Calculated properties

Q: What does RPBE give for antimony on a lattice site neighboring an interstitial oxygen atom in Ge-I (charge state +1, C1 symmetry, experimental lattice parameters)?
A: The average O–Ge bond length (2 bonds of the defect O, 64-site supercell, single k-point) is 1.803 Å.